DFT results

Formula	Space group	System	Functional	Remark	Result
Sn2Ni4K	I4/mcm, tetragonal	-	GGA-PBE	-	E_f -0.09 eV atom⁻¹
TiSiN2O	Cc	-0.5% uniaxial strain along [001]	GGA-PBEsol	-	minimum optical phonon frequency ω_min at the Γ point (imaginary modes negative) 145.5 cm-1
IrRu	P4/mmm, tetragonal	[001]–[110] shear strain: +2.25%	GGA-PBEsol	-	DOS within ~0.2 eV of EF 0.886 states/eV per atom; average Fermi velocity 6.931 10⁵ m/s; E(ε) − E(0) 6.624 meV atom⁻¹; stress in shear 6.823 GPa
Ni3Co2Tb	Cmmm, orthorhombic	-	GGA-PBEsol	-	cell length a 4.693 angstrom; lattice constant b 8.443 angstrom; unit-cell edge length c 3.920 angstrom; ρ 9.684 g cm⁻³; avg. NN distance rNN 2.437 angstrom; d_min(Tb–first shell) 2.746 angstrom
Be3MnAu3Ag	R3	-	GGA-PBEsol	-	ρ 12.06 g cm⁻³; avg. NN distance rNN 2.444 angstrom; cell length a 6.978 angstrom; unit-cell edge length c 7.651 angstrom; ⟨d⟩ from the Ag site to its 10 NNs 2.662 angstrom
ordered Hf0.5Ti0.5Si	Cmmm, orthorhombic	-	r²SCAN	doubtful	average Fermi velocity 4.368 10⁵ m/s
ordered Cd0.5Zn0.5S	P-4m2, tetragonal	-	PBEsol+D3(BJ)	-	calculated Eg 1.64 eV
NbWCo6	P-6m2	-	PET-OMat-S (machine-learned potential)	without LO-TO splitting	maximum zone-center phonon frequency (no LO-TO splitting) 290 cm-1